First-principles data

| compound | system | method | remark | pre-reaction adsorption energy (negative = energetically favorable) [eV] | net energy change from isolated reactants to isolated products [eV] | reaction energy from isolated reactants to adsorbed products (before desorption) [eV] | energy change on desorption of the product molecule (adsorbed → gas) [eV] |
|---|---|---|---|---|---|---|---|
| hydroxylated α-cristobalite SiO$_{2}$(101) (single silanols, 4.9 OH/nm²) | reaction Ta-O-H* + SiH(NMe2)3 → Ta-O-SiH(NMe2)2* + HNMe2 (next cycle's ligand exchange; following O-H* + TaCl5 → O-TaCl4* + HCl and then O-TaCl4* + H2O → O-TaCl3(OH)* + HCl and then O-TaCl3(OH)* + H2O → O-TaCl2(OH)2* + HCl and then O-TaCl2(OH)2* + H2O → O-TaCl(OH)3* + HCl and then O-TaCl(OH)3* + H2O → O-Ta(OH)4* + HCl; the grafted Ta is bonded to one O and one OH of the surface), 1.63 nm² surface cell | HSE06-D3(BJ)//r2SCAN+rVV10 with a ωB97M-V cluster correction | not checked against measurements | -1.30 | -1.07 | -1.50 | 0.43 |